[DFT-r2SCAN] MgV2O6 (C2/c), (001) surface, 5.4 Å film: ionisation energy = 7.7 eV
[TASK] HfTeSe4 (C2/m, No. 12), isolated sheet, thickness of 2 layers: ionisation energy = 5.6 eV
[DFT-r2SCAN] Cs2HfCl4Br2 (C2/m, No. 12), (110) surface, slab thickness = 12.7 Å: ionisation energy = 6.2 eV
[DFT-r2SCAN] NaMoF6 (Fm-3m), (001) surface, 4.2 Å film: ionisation energy = 5.9 eV
[DFT-HSE06] Pb4Se3Te (Imm2, No. 44), (100) surface, slab thickness = 9.3 Å: ionisation energy = 4.5 eV
[PBEsol+D3(BJ)] BaSrCl4 (R-3m, No. 166), (11-20) surface, slab thickness = 7.5 Å: ionisation energy = 5.9 eV
[HISS] BeCdSSe (P3m1), (11-20) surface, 9.5 Å film: ionisation energy = 6.2 eV
[DFT-PBEsol] CsHgFCl2 (P2_1/m, No. 11), (010) surface, slab thickness = 6.7 Å (remark: doubtful: the cells may differ in a second way, such as a distortion that only some of them made, so their differences needn't come from the stated change): ionisation energy = 6.2 eV
[DFT-r2SCAN] HfNiGe (F-43m, No. 216), (110) surface, slab thickness = 12.3 Å: ionisation energy = 4.2 eV
[vdW-DF2] MgMn2Cl6 (C2/m, No. 12), isolated sheet, layer number N = 1 (remark: not the ground state): ionisation energy = 7.0 eV
[DFT-PBEsol] LiCaAs, (001)-oriented film, ~8 Å thick, outermost Ca replaced by Cd: ionisation energy = 4.0 eV
[DFT-PBEsol] InGa4As2Sb3 (R3m, No. 160), (11-20) surface, slab thickness = 6.4 Å: ionisation energy = 4.8 eV
[DFT (LDA)] Mg2Sn2GeO8 (C2/m), (100) surface, 15.0 Å film: ionisation energy = 6.3 eV
[DFT-PBEsol] BaN6 (P2_1/m, No. 11), (010) surface, slab thickness = 4.3 Å: ionisation energy = 5.7 eV
[DFT-HSE06] PbSn2S2Se (Cmc2_1, No. 36), (001) surface, slab thickness = 8.8 Å: ionisation energy = 4.9 eV
[DFT-HSE06] In2Ga3P5 (I-4m2, No. 119), (100) surface, slab thickness = 4.0 Å: ionisation energy = 5.8 eV